Simulation summary

DFT-r2SCAN run on scandium silicide ScSi3 (space group Cmcm) finished: DOS at the Fermi level = 0.30 per eV per atom
DFT-r2SCAN run on yttrium rhodium phosphide Y2Rh7P4 (space group Pmn21) finished: DOS at the Fermi level = 0.49 per eV per atom
DFT-r2SCAN run on lanthanum manganese iridium silicide LaMnIrSi2 (space group I-4m2), 193Ir Mössbauer spectrum finished: Ir Mössbauer isomer shift with respect to iridium metal = 0.12 mm/s
r²SCAN+rVV10 run on Ba5As2OSe (space group Cmc21) finished: enthalpy of formation = -1.89 eV/atom
r²SCAN+rVV10 run on SrGeTe3 (space group P21/c) finished: volume per atom = 36.0 Å3/atom
DFT-r2SCAN run on Fr2SnN6H12 (space group P-3) finished: mean Bader charge on francium atoms = 0.87 e, mean Bader charge on tin atoms = 2.29 e, mean Bader charge on nitrogen atoms = -1.29 e, mean Bader charge on hydrogen atoms = 0.31 e
r²SCAN+rVV10 run on Tl3Y2SbS6 (space group C2/m) finished: enthalpy of formation = -1.29 eV/atom
DFT-r2SCAN run on yttrium ruthenium arsenide YRu6As4 (space group P-6m2) finished: real part of the dielectric function at 633 nm = 5.8, ε2 at 633 nm = 21
DFT-r2SCAN run on InCu6O8Cl (space group Fm-3m) finished: average volume of copper atoms by Bader partitioning = 10.4 Å³, average volume of indium atoms by Bader partitioning = 10.8 Å³, average volume of chlorine atoms by Bader partitioning = 28.1 Å³, average volume of oxygen atoms by Bader partitioning = 10.9 Å³
DFT-r2SCAN run on CrMnFe2 intermetallic (space group P4mm) finished: partial DOS of Cr 3d states at EF per eV and Cr atom = 0.45, partial DOS of Mn 3d states at EF per eV and Mn atom = 0.30, partial DOS of Fe 3d states at EF per eV and Fe atom = 0.65
r²SCAN+rVV10 run on strontium yttrium selenide SrY2Se4 (space group Cmcm) finished: n(Y 4d) per atom summed over filled states = 1.8, n(Se 4p) per atom summed over filled states = 4.9, centroid of the occupied Se 4p PDOS (E_VBM = 0) = -1.91 eV
r²SCAN+U run on KNiAl2(PO4)3·2H2O (space group C2/c) finished: hole mass 16° off the a-axis = 5.1 m₀, hole effective mass along the b axis = 12 m₀, hole effective mass mh* at 16° from the (001) normal = 41 m₀